PBEsol on HSE06 geometries gives Sn at the Al position (SnAl) in 2H-aluminum nitride (charge 0, spin 1/2, about Cs symmetry, nucleus: Al with 4 N at 1.88 to 1.91 Å, 3.0 Å from the atom with the most spin, mean of 2 alike) (remark: this charge is never the stable one; the isotropic part lacks core polarization) an isotropic ²⁷Al HFCC of -6.24 MHz and an axial part b of the aluminum-27 hyperfine interaction (A∥ = A_iso + 2b) of 1.02 MHz.
DD-PBE0 on HSE06 geometries gives Y on Al's site next to Zn on Al's site in α-Al2O3 (R-3c) (charge +1, spin 1, about C1 symmetry, nucleus: Al with 6 O at 1.83 to 2.01 Å, 1.89 Å from the atom with the most spin) (remark: the isotropic part lacks core polarization) an isotropic ²⁷Al HFCC of -13.1 MHz and an axial part b of the aluminum-27 hyperfine interaction (A∥ = A_iso + 2b) of 0.63 MHz.